We ran SevenNet-l3i5 (machine-learned potential) on Be2Si2NAs3 in C2 (remark: without LO-TO splitting) and found that its highest Γ-point phonon frequency is 677 1/cm. We ran DFT-PBEsol on LiIn2AsS2 in I-4m2 (remark: without LO-TO splitting) and found that its highest Γ-point phonon frequency is 377 1/cm. We ran PET-MAD-S 1.6 (machine-learned potential) on AuZn2Sn in P4/mmm (remark: without LO-TO splitting) and found that its highest Γ-point phonon frequency is 128 1/cm. When MnFePtNi in Pmmm is calculated with PET-OMat-S (machine-learned potential) (remark: without LO-TO splitting), the highest Γ-point phonon frequency is 262 1/cm. When IrNi5 in Cmmm is calculated with PET-OMat-S (machine-learned potential) (remark: without LO-TO splitting), the highest Γ-point phonon frequency is 266 1/cm. When L10 NiFe in P4/mmm (+2.25% [110] uniaxial strain) is calculated with MEAM (force field) (remark: without LO-TO splitting), the highest Γ-point phonon frequency is 262 1/cm. When In5AgCu in I4mm is calculated with DFT-PBEsol (remark: without LO-TO splitting), the highest Γ-point phonon frequency is 131 1/cm. When In5Ga2As7 in R3m is calculated with DFT-PBEsol (remark: without LO-TO splitting), the highest Γ-point phonon frequency is 251 1/cm. We ran SevenNet-0 (machine-learned potential) on Sb3Se3O in P6_3/m (remark: without LO-TO splitting) and found that its highest Γ-point phonon frequency is 302 1/cm. We ran rVV10 on C6H3F5O3Se in P-1 (remark: without LO-TO splitting) and found that its highest Γ-point phonon frequency is 3244 1/cm. We ran MACE-MPA-0 (machine-learned potential) on V2N in I4_1/amd (remark: without LO-TO splitting) and found that its highest Γ-point phonon frequency is 529 1/cm. We ran DFT-PBEsol on Cr3Rh7 in C2/m (remark: not the ground state; without LO-TO splitting) and found that its highest Γ-point phonon frequency is 254 1/cm. We ran DFT (r2SCAN) on Ti2CoAl5 in P4/mmm (remark: doubtful; without LO-TO splitting) and found that its highest Γ-point phonon frequency is 394 1/cm. We ran PET-OMat-S (machine-learned potential) on CaPd5AlGa in I4mm (remark: without LO-TO splitting) and found that its highest Γ-point phonon frequency is 284 1/cm. We ran MACE-MPA-0 (machine-learned potential) on SrMg2NiF8 in P2/m (remark: without LO-TO splitting) and found that its highest Γ-point phonon frequency is 485 1/cm. We ran DFT (r2SCAN) on SrLaInO4 in I4mm (remark: without LO-TO splitting) and found that its highest Γ-point phonon frequency is 709 1/cm. When BaScB2O6 in R-3 is calculated with DFT-PBEsol (remark: without LO-TO splitting), the highest Γ-point phonon frequency is 1257 1/cm. When ZrCoNi6 in P4/mmm is calculated with MACE-MPA-0 (machine-learned potential) (remark: without LO-TO splitting), the highest Γ-point phonon frequency is 246 1/cm. We ran MACE-MPA-0 (machine-learned potential) on Ta4IrRhCo2 in Amm2 (remark: without LO-TO splitting) and found that its highest Γ-point phonon frequency is 179 1/cm. When Sn6Te5Se in C2/m is calculated with DFT-PBEsol (remark: without LO-TO splitting), the highest Γ-point phonon frequency is 126 1/cm. When Sr4Bi2S in I4/mmm is calculated with MACE-MPA-0 (machine-learned potential) (remark: without LO-TO splitting), the highest Γ-point phonon frequency is 270 1/cm. We ran DFT-PBEsol on LiNbS3 in R-3 (remark: without LO-TO splitting) and found that its highest Γ-point phonon frequency is 396 1/cm. When Sc3Pd2Hg in P4/mmm is calculated with DFT-PBEsol (remark: without LO-TO splitting), the highest Γ-point phonon frequency is 233 1/cm. When ZrPd5Ga in P4/mmm is calculated with HISS (remark: without LO-TO splitting), the highest Γ-point phonon frequency is 248 1/cm.